DFT results

| Formula | Symmetry | System | Method | Remark | Electron affinity [eV] |
|---|---|---|---|---|---|
| Mo3S2Se4 | Cm | sheet, 1 layer | rVV10 | doubtful | 3.95 |
| rhombohedral ordered BaS₀.₂₅Se₀.₇₅ | R-3m, #166 | (11-20) surface plane, slab thickness = 11.5 Å | LDA | - | 2.05 |
| CsAgBr₂ (cesium silver bromide) | - | film with its surfaces parallel to the (100) planes, about 10 Å thick, with gold in place of the outermost silver | HSE06 | - | 2.92 |
| monoclinic Bi₃InSb₂Te₉ | Cm, #8 | 2D sheet, 1 ML | HSEsol+SOC | doubtful | 4.85 |
| monoclinic hafnium pentatelluride (HfTe₅) | Cm, #8 | 2D sheet, 3 monolayers | rVV10 | doubtful | 4.69 |
| potassium cuprate(III) (KCuO₂) | - | film with its surfaces parallel to the (100) planes, about 9 Å thick, with cesium in place of the outermost potassium | PBEsol | - | 2.74 |
| rhombohedral ordered Ba₀.₅Sr₀.₅Se₀.₅Te₀.₅ | R3m, #160 | (11-20) surface plane, slab thickness = 9.3 Å | r2SCAN | - | 2.08 |
| orthorhombic KH₂N | P2₁2₁2, #18 | (010) surface plane, slab thickness = 10.5 Å | HSE06 | - | 0.85 |